When Sc2InN3 (P4/mmm) is calculated with r²SCAN, the lowest optical phonon at the zone centre (negative if imaginary) is 94.65 cm⁻¹.